We ran r2SCAN+rVV10 on the (010) surface of polar orthorhombic (Pmn21) HfO2 (with water at a chemical potential of -1.0 eV from a free molecule's energy at 0 K, lowest termination found) (remark: not checked against measurements) and found that its surface energy is 1.28 J/m² and its water coverage is 0 H2O per nm². When the polar orthorhombic Hf0.5Zr0.5O2 (Pca2_1) (111) surface (polar axis c, bare, lowest termination found, mean of both sides, with O²⁻ added on the polarization's positive face and O²⁻ taken off on its negative one) is calculated with r2SCAN+rVV10 (remark: not checked against measurements), the surface energy is 1.60 J/m².